DFT results

According to DFT (r2SCAN), orthorhombic La₂PdSi [Amm2] has a R at λ = 450 nm of 43 %, a R at λ = 550 nm of 49 %, a R at λ = 633 nm of 50 % and a R at λ = 650 nm of 51 %.